First-principles data

Crystal & Space group & observed & Method & Remark & Unit-cell parameter a [Å] & Cell length c [Å] \\
\hline
PF$_5$ & P6$_3$/mmc & a = 5.563, c = 6.176 Å (hexagonal, frozen solid) & HSE06+D3 & doubtful: two programs disagree under rVV10 & 5.548 & 6.173 \\